Task: estimate the r2SCAN+rVV10 result for AsS<sub>3</sub> (P4<sub>1</sub>32, No. 213) (remark: no self-trapped carrier was found).
Answer: E<sub>ST</sub> (hole) 0.00 eV

Task: estimate the r2SCAN meta-GGA result for Lu<sub>2</sub>Pd<sub>2</sub>In (P4/mbm, No. 127).
Answer: shear modulus G 39 GPa and elastic modulus (E) 104 GPa

Q: What does r2SCAN meta-GGA give for Zr3Si4Se (I-4m2)?
A: The cell volume per atom is 17.7 Å3/atom.

Task: estimate the r2SCAN meta-GGA result for the (11-23) surface of ScTi<sub>2</sub>Tc<sub>4</sub> (R-3m, No. 166).
Answer: work function 3.79 eV

Q: What does r2SCAN+rVV10 give for MgBe4O5 (I-4)?
A: The calculated density is 3.04 g/cm3, the formation energy with respect to competing phases is 101 meV atom⁻¹ and the cohesive energy is 6.07 eV atom⁻¹.

Q: What does r2SCAN meta-GGA give for the (110) surface of Bi<sub>2</sub>MgS<sub>4</sub> (Pnma, No. 62)?
A: The surface energy is 0.32 J/m².

Task: estimate the HSE06 hybrid DFT result for Na2BaBi3TcO13 (P-3).
Answer: theoretical VBM–CBM gap 2.67 eV

Q: What does r2SCAN meta-GGA give for Li<sub>3</sub>YB<sub>2</sub>N<sub>4</sub> (P-3m1, No. 164)?
A: The shear modulus G is 36 GPa and the elastic modulus (E) is 97 GPa.

Q: What does r2SCAN meta-GGA give for the (11-24) surface of Ba<sub>2</sub>AlNbO<sub>6</sub> (P6<sub>3</sub>/mmc, No. 194)?
A: The surface energy is 1.26 J/m².

Q: What does r2SCAN meta-GGA give for TaAsO<sub>4</sub> (P2<sub>1</sub>/c, No. 14)?
A: The heat of formation is -2.30 eV atom⁻¹.

Q: What does r2SCAN+rVV10 give for SrBeSi<sub>2</sub>S<sub>6</sub> (I4/mcm, No. 140)?
A: The shear modulus G is 23 GPa and the elastic modulus (E) is 57 GPa.

Task: estimate the r2SCAN+rVV10 result for CdIn<sub>2</sub>GeP<sub>4</sub> (I-4, No. 82).
Answer: heat of formation -0.23 eV atom⁻¹

Q: What does r2SCAN+rVV10 give for ZnNiP<sub>2</sub>S<sub>6</sub> (Cc, No. 9)?
A: The heat of formation is -0.47 eV atom⁻¹.

Q: What does the study of doping limits (r2SCAN+rVV10, against HSE06's band edges) give for ordered GaSb<sub>0.75</sub>As<sub>0.25</sub> (C2, No. 5)?
A: The upper limit of the Fermi level under n-type doping, measured down from the CBM is -0.15 eV and the E<sub>pin</sub>(p-type) − E<sub>VBM</sub> is -0.77 eV.

Task: estimate the r2SCAN meta-GGA result for Y<sub>10</sub>Ge<sub>5</sub>Sb (Amm2, No. 38).
Answer: heat of formation -0.95 eV atom⁻¹

Task: estimate the DFT (PBEsol) result for KTaO3 (Pm-3m).
Answer: calculated density 7.03 g/cm3 and formation energy with respect to competing phases -79 meV atom⁻¹
Measurements on it find a density of 7.022 g/cm³ (cubic perovskite, calculated from crystal structure).

Task: estimate the r2SCAN, of the electrons alone, at long wavelengths result for Tl<sub>4</sub>WO<sub>5</sub> (I4, No. 79).
Answer: birefringence magnitude 0.063 and index of refraction (n) 2.642

Task: estimate the r2SCAN meta-GGA result for the (012) surface of ScPt2In2 (Pmmn).
Answer: work function 3.97 eV

Task: estimate the r2SCAN meta-GGA result for the (101) surface of Tb<sub>2</sub>Fe<sub>2</sub>NiSi<sub>5</sub> (Ibam, No. 72).
Answer: work function 3.92 eV

Q: What does r2SCAN+rVV10 give for Ag at an interstitial site in Mg<sub>2</sub>SnSe<sub>4</sub> (P2/m, No. 10) (remark: in a cell of 49 atoms)?
A: The V(host + one Ag atom) − V(host) is 8.5 Å³.

Task: estimate the r2SCAN meta-GGA result for Cu<sub>9</sub>Sb<sub>3</sub>BTe<sub>12</sub> (R3, No. 146).
Answer: cell volume per atom 27.0 Å3/atom

Q: What does r2SCAN meta-GGA give for Ti<sub>4</sub>TaN<sub>6</sub> (C2/m, No. 12)?
A: The magnetization M is 0.00 μ_B/atom.

Q: What does r2SCAN meta-GGA give for the (001) surface of Pb5HfSi4O15 (P1) (remark: perhaps lowered by a distortion)?
A: The surface energy is 1.00 J/m².

Q: What does r2SCAN meta-GGA give for CaB<sub>5</sub>C<sub>2</sub>N<sub>2</sub>H<sub>3</sub> (Cmc2<sub>1</sub>, No. 36)?
A: The shear modulus G is 69 GPa and the elastic modulus (E) is 169 GPa.